Computed values

Calculations on cubic cesium silver bismuth bromide (at 4 GPa) with r2SCAN meta-GGA yield an average electron effective mass of 0.29 mₑ.
Calculations on MoMnIrGe [Imm2, orthorhombic] with MACE-MPA-0 (machine-learned potential) yield a frequency of the highest optical mode at Γ in the computed cell of 229.1 cm-1.